Computed values

DFT (r2SCAN) gives NiAs-type MoN in P63/mmc (-0.5% uniaxial strain along [0001]) a D(E) averaged from about 0.2 eV below to about 0.2 eV above EF of 0.807 states/eV per atom and a mean magnitude of the group velocity on the Fermi surface of 3.633 10⁵ m/s.
DFT (PBEsol) predicts that cubic Pb3SnO in Pm-3m (remark: doubtful) has a D(E) averaged from about 0.2 eV below to about 0.2 eV above EF of 0.315 states/eV per atom.
r2SCAN+rVV10 gives PtSeTe in P3m1 a D(E) averaged from about 0.2 eV below to about 0.2 eV above EF of 0.287 states/eV per atom and a mean magnitude of the group velocity on the Fermi surface of 4.996 10⁵ m/s.
DFT (PBEsol) gives trigonal AuInSn2 in P-3m1 a D(E) averaged from about 0.2 eV below to about 0.2 eV above EF of 0.357 states/eV per atom and a mean magnitude of the group velocity on the Fermi surface of 9.323 10⁵ m/s.
DFT (r2SCAN) gives cubic manganese (Mn) in Fm-3m a D(E) averaged from about 0.2 eV below to about 0.2 eV above EF of 1.282 states/eV per atom and a mean magnitude of the group velocity on the Fermi surface of 4.360 10⁵ m/s.
DFT (PBEsol) predicts that a 2D form of niobium ditelluride (NbTe2) has a D(E) averaged from about 0.2 eV below to about 0.2 eV above EF of 1.141 states/eV per atom and a mean in-plane stiffness (2D Young's modulus) of 40.55 N/m.
DFT (PBE) predicts that hexagonal Li2ZrMoO4 in P-6m2 (biaxial ε∥ = -1.5%, (0001) plane) has a D(E) averaged from about 0.2 eV below to about 0.2 eV above EF of 0.570 states/eV per atom.
DFT (PBEsol) predicts that cubic TiIn in Pm-3m (remark: doubtful) has a D(E) averaged from about 0.2 eV below to about 0.2 eV above EF of 1.401 states/eV per atom and a largest local magnetic moment (spin contribution) of 0.327 Bohr magnetons.
PW91 predicts that monoclinic CoIrNi2Si4 in Pm has a D(E) averaged from about 0.2 eV below to about 0.2 eV above EF of 0.365 states/eV per atom.
DFT-LDA gives tetragonal TiNb in I4_1/amd a D(E) averaged from about 0.2 eV below to about 0.2 eV above EF of 1.701 states/eV per atom.
DFT (r2SCAN) predicts that orthorhombic NbMo in Cmmm (pressurized to 8 GPa) has a D(E) averaged from about 0.2 eV below to about 0.2 eV above EF of 0.577 states/eV per atom and a mean magnitude of the group velocity on the Fermi surface of 8.127 10⁵ m/s.
DFT (PBE) gives monoclinic ordered In0.5Ga1.5NAs in Pm (pressurized to 8 GPa) a D(E) averaged from about 0.2 eV below to about 0.2 eV above EF of 0.113 states/eV per atom.
DFT (PBE) gives GeSi3 in C2 a D(E) averaged from about 0.2 eV below to about 0.2 eV above EF of 0.100 states/eV per atom.
revTPSS predicts that C15 TaCo2 has a D(E) averaged from about 0.2 eV below to about 0.2 eV above EF of 1.323 states/eV per atom, a spin polarization near the Fermi level of -27.82 % and a largest local magnetic moment (spin contribution) of 0.400 Bohr magnetons.
DFT (PBEsol) predicts that Ti2CuAl in P4/mmm (-1% biaxial strain in the (001) plane) has a D(E) averaged from about 0.2 eV below to about 0.2 eV above EF of 0.987 states/eV per atom.
DFT (PBE) gives Sc in Im-3m a D(E) averaged from about 0.2 eV below to about 0.2 eV above EF of 2.572 states/eV per atom, a mean magnitude of the group velocity on the Fermi surface of 2.261 10⁵ m/s, a polycrystalline shear modulus in the Voigt-Reuss-Hill approximation of 9.97 GPa, a Young's modulus (Voigt–Reuss–Hill average) of 28.15 GPa, a C11 of 53.70 GPa and a C12 of 53.20 GPa. Experimentally, Sc (P63/mmc) has a Young's modulus of 79 GPa. Experimentally, Sc (α, close-packed hexagonal, P63/mmc) has a shear modulus of 29.1 GPa (300 K).
DFT (PBEsol) gives L11 NiCu in R-3m (-3.6% biaxial strain in the (0001) plane, other dimensions held) a D(E) averaged from about 0.2 eV below to about 0.2 eV above EF of 0.747 states/eV per atom, a mean magnitude of the group velocity on the Fermi surface of 3.945 10⁵ m/s, a strain-induced change in total energy of 50.64 meV atom⁻¹ and an average in-plane stress (σxx + σyy)/2 (tensile > 0) of -21.99 GPa.
DFT-LDA predicts that InGa in Aem2 has a D(E) averaged from about 0.2 eV below to about 0.2 eV above EF of 0.221 states/eV per atom.
PW91 gives tetragonal indium (In) in I4/mmm (biaxial ε∥ = +3.6%, (001) plane) a D(E) averaged from about 0.2 eV below to about 0.2 eV above EF of 0.505 states/eV per atom and a mean magnitude of the group velocity on the Fermi surface of 13.61 10⁵ m/s.
DFT (PBE) predicts that Pt3TeSe5 in P3m1 (+4.5% biaxial strain in the (0001) plane, other dimensions held) (remark: doubtful: the average over energy may be far from the value at the Fermi level itself, and can even change the other way) has a D(E) averaged from about 0.2 eV below to about 0.2 eV above EF of 0.290 states/eV per atom.
DFT (PBEsol) predicts that rock-salt HfN in Fm-3m has a D(E) averaged from about 0.2 eV below to about 0.2 eV above EF of 0.309 states/eV per atom and a mean magnitude of the group velocity on the Fermi surface of 10.83 10⁵ m/s.
DFT (r2SCAN) gives antiperovskite La3AlN in Pm-3m (pressurized to 1 GPa) a D(E) averaged from about 0.2 eV below to about 0.2 eV above EF of 0.457 states/eV per atom.
WC predicts that tetragonal Mg2Al5 in I4/mmm ([110] axis strained uniaxially by -2.4%) has a D(E) averaged from about 0.2 eV below to about 0.2 eV above EF of 0.391 states/eV per atom.
DFT (PBEsol) predicts that rhombohedral TaRu in R-3m has a D(E) averaged from about 0.2 eV below to about 0.2 eV above EF of 1.177 states/eV per atom and a mean magnitude of the group velocity on the Fermi surface of 4.322 10⁵ m/s.
DFT (PBEsol) gives monoclinic ordered CoPtGe0.5Si1.5 in Pm a D(E) averaged from about 0.2 eV below to about 0.2 eV above EF of 0.193 states/eV per atom.
PBE+SOC predicts that orthorhombic VW3 in Cmmm (biaxial ε∥ = +1%, (001) plane) has a D(E) averaged from about 0.2 eV below to about 0.2 eV above EF of 0.463 states/eV per atom.
DFT (PBE) predicts that cubic MnLi in Pm-3m (remark: not the ground state) has a D(E) averaged from about 0.2 eV below to about 0.2 eV above EF of 1.000 states/eV per atom, a mean magnitude of the group velocity on the Fermi surface of 2.532 10⁵ m/s, a spin polarization near the Fermi level of -67.98 % and a largest local magnetic moment (spin contribution) of 3.566 Bohr magnetons.
DFT (PBE) gives tetragonal Ti4Rh5Ni in P4/mmm a D(E) averaged from about 0.2 eV below to about 0.2 eV above EF of 1.011 states/eV per atom and a spin polarization near the Fermi level of -9.75 %.
DFT-LDA predicts that WMoN2Br2 in P-6m2 (at 5 GPa) has a D(E) averaged from about 0.2 eV below to about 0.2 eV above EF of 0.638 states/eV per atom.
WC predicts that tetragonal TaRuCoAl in P4mm has a D(E) averaged from about 0.2 eV below to about 0.2 eV above EF of 0.571 states/eV per atom and a mean magnitude of the group velocity on the Fermi surface of 3.270 10⁵ m/s.
DFT (PBE) predicts that tetragonal copper dialuminide (CuAl2) in I4/mmm (same cell size and shape as RuAl2) has a D(E) averaged from about 0.2 eV below to about 0.2 eV above EF of 0.394 states/eV per atom and a mean magnitude of the group velocity on the Fermi surface of 10.39 10⁵ m/s.
optB88-vdW gives Pb2ZrTaO6 in P4/mmm (at 12 GPa) a D(E) averaged from about 0.2 eV below to about 0.2 eV above EF of 0.417 states/eV per atom.